Calculated properties

With WC, we obtain for orthorhombic Al₄RuCuNbTi (Pmm2) (1/1 superlattice) a density of states within about 0.4 eV of the Fermi level of 0.613 states/eV per atom.
With SevenNet-0 (machine-learned potential), we obtain for monoclinic NiCoFe₂B₄ (Pm) (2/2 superlattice) a volume of 8 Å³/atom.
With PBEsol, we obtain for ferroelectric lithium tantalate (R3c) (remark: doubtful) a mean electron mass of 0.94 m_e.
With MACE-MPA-0 (machine-learned potential), we obtain for Pb4SSeTe2 (Pm) an energy of formation of -0.5 eV/atom.
Calculations on CoTe2 (P-3m1) with AM05 yield a density of states within about 0.4 eV of the Fermi level of 0.618 states/eV per atom.
With PW91, we obtain for orthorhombic ordered Zr₀.₅Ti₀.₅Si (Pmn2₁) a volume of 16 Å³/atom.
With rVV10, we obtain for a 2D sheet of chromium diselenide (two monolayers stacked with a 180° twist, selenium above selenium) a lattice constant a of 3.491 Å, a mean distance to the nearest neighbour of 2.510 Å, a height between the outermost atoms of 9.509 Å and a spacing of the two layers' centres of 6.508 Å.
With EAM (force field), we obtain for tetragonal Cu₂NiCoTi₄ (P4mm) (1/1 superlattice) a volume of 15 Å³/atom.